vanadomalayaite (CaVSiO5) was studied in r2SCAN+U, where its number of electrons in occupied 3d states per V atom equals 2.9, its VBM-referenced center of mass of the occupied V 3d partial DOS equals -3.59 eV, its number of electrons in occupied 3p states per Si atom equals 0.9, its VBM-referenced center of mass of the occupied Si 3p partial DOS equals -5.21 eV, its number of electrons in occupied 2p states per O atom equals 5.1 and its VBM-referenced center of mass of the occupied O 2p partial DOS equals -3.66 eV. La3Cu4P4 (No. 71) was studied in r²SCAN, where its number of electrons in occupied 3p states per P atom equals 3.8 and its occupied P 3p band center relative to the Fermi level equals -4.19 eV. Within r2SCAN+rVV10, C15H16N4O (No. 2) is found to have a number of electrons in occupied 2p states per C atom of 2.8, a VBM-referenced center of mass of the occupied C 2p partial DOS of -4.76 eV, a number of electrons in occupied 1s states per H atom of 0.7, a VBM-referenced center of mass of the occupied H 1s partial DOS of -5.17 eV, a number of electrons in occupied 2p states per O atom of 4.7 and a VBM-referenced center of mass of the occupied O 2p partial DOS of -3.33 eV. CaGaTaO5 (No. 15) was studied in r²SCAN, where its number of electrons in occupied 2p states per O atom equals 5.0 and its VBM-referenced center of mass of the occupied O 2p partial DOS equals -2.01 eV. HgC4N2H4Br2 (No. 74) was studied in r2SCAN+rVV10, where its number of electrons in occupied 1s states per H atom equals 0.6, its VBM-referenced center of mass of the occupied H 1s partial DOS equals -6.35 eV, its number of electrons in occupied 4p states per Br atom equals 5.6 and its VBM-referenced center of mass of the occupied Br 4p partial DOS equals -1.48 eV. La3Co2B2N3 (No. 139) was studied in r²SCAN, where its number of electrons in occupied 5d states per La atom equals 1.6, its occupied La 5d band center relative to the Fermi level equals -2.71 eV, its number of electrons in occupied 4f states per La atom equals 0.2, its occupied La 4f band center relative to the Fermi level equals -2.07 eV, its number of electrons in occupied 3d states per Co atom equals 7.9 and its occupied Co 3d band center relative to the Fermi level equals -1.42 eV. SrAu4GaAl8 (No. 99) was studied in r²SCAN, where its number of electrons in occupied 5d states per Au atom equals 9.5, its occupied Au 5d band center relative to the Fermi level equals -6.07 eV, its number of electrons in occupied 4s states per Ga atom equals 1.2, its occupied Ga 4s band center relative to the Fermi level equals -6.50 eV, its number of electrons in occupied 4p states per Ga atom equals 2.8 and its occupied Ga 4p band center relative to the Fermi level equals -2.51 eV. Within r²SCAN, Sc2ZrPt3 (No. 65) is found to have a number of electrons in occupied 3d states per Sc atom of 1.8, an occupied Sc 3d band center relative to the Fermi level of -3.04 eV, a number of electrons in occupied 4d states per Zr atom of 3.0, an occupied Zr 4d band center relative to the Fermi level of -3.29 eV, a number of electrons in occupied 5d states per Pt atom of 9.0 and an occupied Pt 5d band center relative to the Fermi level of -3.92 eV.